Calculated properties

| Crystal | System | Functional | Remark | Result |
|---|---|---|---|---|
| gaseous CrO2HEt | name: ethylhydridodioxochromium | ωB97M-V without VV10//ωB97X-D3(BJ) | - | dipole moment μ 4.93 D |
| gaseous CrCl3 | name: chromium trichloride | ωB97M-V without VV10//ωB97X-D3(BJ) | - | dipole moment μ 0.81 D |
| gaseous TeH(NCO) | name: hydrido(isocyanato)tellurium | ωB97M-V without VV10//ωB97X-D3(BJ) | - | dipole moment μ 2.86 D |
| an isolated pair of neutral Pt and Au atoms | lowest electronic state found, positive if the Au end is positive | scalar-relativistic r2SCAN | - | dipole moment at a separation of 1.6 Å 0.24 D; dipole moment at a separation of 1.8 Å 0.47 D; dipole moment at a separation of 2 Å 0.46 D; dipole moment at a separation of 2.2 Å -0.12 D; dipole moment at a separation of 2.4 Å -0.22 D |
| gaseous SnH | name: tin monohydride | ωB97M-V without VV10//ωB97X-D3(BJ) | - | dipole moment μ 0.53 D |
| gaseous PCl2(SMe) | - | PBE0-D3(BJ) | - | μ 1.81 D; HOMO level -7.64 eV; theoretical H-L gap 6.14 eV; vibrational zero-point energy 113.0 kJ mol⁻¹; S⦵(298 K) 362 J/(mol K); calculated harmonic wavenumber of the strongest IR absorption band 481 cm^-1 |
| isolated neutral He–Au diatomic system | lowest electronic state located, positive if the negative end points away from Au | scalar-relativistic r2SCAN | - | dipole moment at a separation of 0.8 Å -1.22 D; dipole moment at a separation of 0.9 Å -1.64 D; dipole moment at a separation of 1 Å -1.96 D; dipole moment at a separation of 1.1 Å -2.12 D; dipole moment at a separation of 1.2 Å -2.15 D; dipole moment at a separation of 1.3 Å -2.11 D |
| gaseous [InPh3]2 | - | PBE0-D3(BJ) | - | μ 0.98 D; HOMO level -6.93 eV; theoretical H-L gap 5.49 eV; vibrational zero-point energy 1426.4 kJ mol⁻¹; S⦵(298 K) 909 J/(mol K); calculated harmonic wavenumber of the strongest IR absorption band 723 cm^-1 |
| gaseous Ta(NtBu)(NEtMe)3 | - | PBE0-D3(BJ) | - | μ 1.58 D; HOMO level -5.77 eV; theoretical H-L gap 5.49 eV; vibrational zero-point energy 1199.7 kJ mol⁻¹; S⦵(298 K) 725 J/(mol K); calculated harmonic wavenumber of the strongest IR absorption band 1341 cm^-1 |
| gaseous VH(BH2O)Cl3 | - | ωB97X-D3(BJ) | - | μ 1.35 D |
| gaseous RuO3F2 | name: difluorotrioxoruthenium | ωB97M-V without VV10//ωB97X-D3(BJ) | spin-contaminated | dipole moment μ 0.48 D |
| gaseous RuH2(cod)(CO)2 | cod: 1,5-cyclooctadiene | ωB97X-D3(BJ) | - | μ 3.86 D |
| an isolated pair of neutral Mg and Hf atoms | lowest electronic state found, positive if the Hf end is positive | scalar-relativistic r2SCAN | - | dipole moment at a separation of 2 Å 1.02 D; dipole moment at a separation of 2.2 Å 0.82 D; dipole moment at a separation of 2.4 Å 0.16 D; dipole moment at a separation of 2.6 Å 0.06 D; dipole moment at a separation of 2.8 Å 0.00 D |
| isolated neutral Mg–Cu diatomic system | lowest electronic state located, positive if the negative end points away from Cu | scalar-relativistic r2SCAN | - | dipole moment at a separation of 1 Å -0.70 D; dipole moment at a separation of 1.1 Å -0.39 D; dipole moment at a separation of 1.2 Å -0.39 D; dipole moment at a separation of 1.3 Å -0.36 D; dipole moment at a separation of 1.4 Å -0.35 D; dipole moment at a separation of 1.5 Å -0.35 D |
| gaseous Rh(CO)(PH3) | name: carbonyl(phosphine)rhodium | ωB97M-V without VV10//ωB97X-D3(BJ) | - | dipole moment μ 3.30 D |
| an isolated pair of neutral Cr and Rb atoms | lowest electronic state found, positive if the Rb end is positive | scalar-relativistic r2SCAN | - | dipole moment at a separation of 2 Å 5.45 D; dipole moment at a separation of 2.2 Å 5.17 D; dipole moment at a separation of 2.4 Å 5.04 D; dipole moment at a separation of 2.6 Å 5.05 D; dipole moment at a separation of 2.8 Å 5.03 D |